Computed values

Calculations on a (001) slab of stishovite (SiO2) (5.3 Å thick film) with BKS (force field) yield a γ_surf of 2.86 J m-2. Experiment gives SiO2 (amorphous) a mean surface energy of 0.259 J/m² (296 K, heat of solution).
With DFT (PBE), we obtain for a (10-10) slab of hexagonal GaP (10.0 Å thick film) (remark: doubtful: it includes the strain energy of another functional's geometry) a γ_surf of 0.68 J m-2. Experiment gives GaP (F-43m) a surface energy of 2 J/m² (single crystal, (111) face, indentation bend fracture).
Calculations on a (10-10) slab of rhombohedral InAlS3 (indium aluminum sulfide) (No. 148) (5.5 Å thick film) with PBE+D3 (remark: doubtful: it includes the strain energy of another functional's geometry) yield a γ_surf of 0.42 J m-2.
With EAM (force field), we obtain for a (111) slab of cubic Co-Cu compound Co3Cu (No. 221) (8.2 Å thick film) a γ_surf of 1.84 J m-2.
With MACE-MPA-0 (machine-learned potential), we obtain for a (10-10) slab of AlNb2C MAX phase (No. 194) (5.4 Å thick film) a γ_surf of 2.51 J m-2.
Calculations on a (110) slab of tetragonal Cu-Al compound CuAl (No. 123) (10.3 Å thick film) with PET-OMat-S (machine-learned potential) yield a γ_surf of 1.21 J m-2.
Calculations on the (11-20) surface of In2AlAs2Sb (P3m1) (6.5 Å film) with DFT (PBEsol) yield a γ_surf of 0.54 J m-2.
Calculations on a (100) slab of monoclinic Ru-Cu-Al compound RuCuAl4 (No. 11) (8.2 Å thick film) with DFT (PBEsol) yield a γ_surf of 1.57 J m-2.
Calculations on a (110) slab of tetragonal SnSi2 (tin silicide) (No. 141) (8.7 Å thick film) with DFT (r2SCAN) (remark: doubtful: it includes the strain energy of another functional's geometry) yield a γ_surf of 1.00 J m-2.
With DFT (PBE), we obtain for a (110) slab of orthorhombic NiCuO4 (nickel copper oxide) (No. 74) (6.0 Å thick film) (remark: doubtful: it includes the strain energy of another functional's geometry) a γ_surf of 0.81 J m-2.
With SCAN, we obtain for the (11-20) surface of CuPt-ordered Ga2PAs (R3m) (8.0 Å film) (remark: doubtful: it includes the strain energy of another functional's geometry) a γ_surf of 0.78 J m-2.
With DFT (PBEsol), we obtain for a (110) slab of cubic MoNiSi (molybdenum nickel silicide) (No. 216) (5.9 Å thick film) a γ_surf of 1.98 J m-2.
Calculations on the (11-20) surface of CaCdAsBr (P-6m2) (4.8 Å film) with DFT (PBEsol) yield a γ_surf of 0.13 J m-2.
Calculations on the (110) surface of HfTiO4 (I41md) (4.7 Å film) with DFT (PBE) (remark: doubtful: it includes the strain energy of another functional's geometry) yield a γ_surf of 0.81 J m-2.
With DFT (LDA), we obtain for a (10-10) slab of α-Zr (11.0 Å thick film) a γ_surf of 1.91 J m-2. Experiment gives Zr (α (hcp), P63/mmc) a mean surface energy of 1.9 J/m².
With revPBE, we obtain for a (100) slab of marcasite-type RuSb2 (15.0 Å thick film) (remark: doubtful: it includes the strain energy of another functional's geometry) a γ_surf of 1.48 J m-2.